First-principles data

formula, space group, method, remark, E_f [eV per atom], observed
HfSeS4, P2/m, PET-OMAD-S+D3(BJ) (machine-learned potential), -, -0.8, -
CaAl2Bi2, P6_3/mmc, r²SCAN, -, -0.3, -
Ta2Ir5RuC4, I4/mmm, HSE, -, 0.8, -
InTlF6, R-3, WC, doubtful: it includes the strain energy of another functional's geometry, -2.1, -
Au5Ag, P-62m, AM05, -, 0.0, -
Sr2In2O2S3, C2/m, MACE-MPA-0 (machine-learned potential), -, -1.6, -
potassium trifluoroargentate(II), Pm-3m, LDA, doubtful: it includes the strain energy of another functional's geometry, -2.0, -
Sr2Pd2Al, Fdd2, PET-OMat-S (machine-learned potential), -, -0.7, -
NiTlTe, C2/m, PET-OMat-S (machine-learned potential), -, -0.1, -
Ca4NiPd3Zn2, C2, PET-OMat-S (machine-learned potential), -, -0.6, -
Pb4SnSe3Te2, I4mm, AM05, doubtful: it includes the strain energy of another functional's geometry, -0.5, -
SrPdSb, P6_3/mmc, rVV10, doubtful: it includes the strain energy of another functional's geometry, -0.8, -
Ag2HgGeSe2Te2, P1, PET-OMAD-S (machine-learned potential), -, -0.1, -
MnSeO5, C2/c, r²SCAN, -, -1.1, -
Mg6S5Se, C2/m, GGA-PBEsol, -, -1.4, -
Cu3P2O8, P-1, LDA, not the ground state; doubtful: it includes the strain energy of another functional's geometry, -1.7, formation enthalpy = -2231.4 kJ/mol (298 K)
BaCrPO6, P312, WC, doubtful: it includes the strain energy of another functional's geometry, -2.2, -
Lu6In2N, Fm-3m, HSE, doubtful: it includes the strain energy of another functional's geometry, -0.7, -
Pd4Cd3, R-3, HSE, -, -0.5, -
LaCr2AlO6, R3, WC, not the ground state; doubtful: it includes the strain energy of another functional's geometry, -2.7, -
MgLaNi2As2, P-3m1, AM05, doubtful: it includes the strain energy of another functional's geometry, -0.8, -
CsNa2NbO4, I-42m, r²SCAN, -, -2.4, -
PdSi2, Fm-3m, OFR2, -, -0.2, -
TaCrNi6, Pmm2, GGA-PBEsol, -, -0.2, -
BiSbTe3, C2/m, PET-OMAD-S (machine-learned potential), -, 0.0, -
Li4Ag3, I4/mmm, PET-OMAD-S (machine-learned potential), -, -0.2, -
CsRb2MnO4, I-42m, GGA-PBEsol, -, -1.7, -
SrCa2Ga4, Immm, vdW-DF2, -, -0.5, -
C4O6, P2_1/c, GGA-PBEsol, doubtful: it includes the strain energy of another functional's geometry, -0.7, -
BeSnPAs, Cc, vdW-DF2, -, -0.2, -
Nb2MoVS8, Pmm2, r2SCAN+D3(BJ)-ATM, -, -1.2, -
Zr3SeTe5, P3m1, rev-vdW-DF2, -, -1.0, -